Mg3Zn3Te5Se (space group P31m, #157) by revTPSS (remark: doubtful: it includes the strain energy of another functional's geometry) => mixing energy relative to MgZnTe2 and MgZnSe2 in the P3m1 structure 23.93 meV/atom